First-principles data

With PBEsol ΔSCF on r2SCAN+rVV10 geometries, we obtain for an N atom (in C4H12N2Si; bonded to 2 C and Si, and to Rh of the surface) of reacted SiH2(NMe2)2 (split into C4H12N2Si (on Rh) and 2 × H (on Rh)) on clean Rh(111) surface (coverage 1.01 per nm²) (remark: its lab check passed, but had no case like this; other products may be lower) a core-level N 1s binding energy (from the Fermi level, calibrated to one measured line) of 399.03 eV.